Computed values

compound; space group; system; method; remark; result
OsSbTe; P21/c; (100) surface, 12.1 Å film; GGA-PBEsol; -; surface energy 1.17 J/m²
Fe₅Ge; P3̄m1, trigonal; -; GGA-PBEsol; -; "lattice constant a 3.975 Å; lattice constant c 4.876 Å; density 8.755 g/cm³; mean distance to the nearest neighbour 2.411 Å; shortest distance between two atoms 2.399 Å"
Mo₃RbS₃; P6₃/m, hexagonal; manganese substituting for molybdenum, doped with 16.7% manganese; r²SCAN; doubtful: the moment doesn't fit the electron count, so bands are partly filled on this k-mesh; "net spin moment of the cell 1.333 μB; largest spin moment on one atom 2.599 μB"
Zr₃HfC₂S₂; P3m1, trigonal; selenium substituting for sulfur (next to 3 Hf and 3 Zr), 1 of 8 replaced; r²SCAN; -; density of states within about 0.4 eV of the Fermi level 0.220 states/eV per atom
scheelite-type neodymium orthoarsenate; -; -; r2SCAN+SOC; -; net moment 0.50 μB per atom
MoTa₂N₃; Pmc2₁, orthorhombic; -; r²SCAN; -; theoretical band gap 0.00 eV
Y5SnS4; I4/m; -; r2SCAN-L; -; density of states within about 0.2 eV of the Fermi level 0.415 states/eV per atom
CuRh2O4; Fd-3m; S substituting for O, 1 in 16; HISS; doubtful: the cell isn't fully relaxed; "density of states within about 0.4 eV of the Fermi level 0.000 states/eV per atom; net spin moment of the cell 4 μB; largest spin moment on one atom 0.798 μB"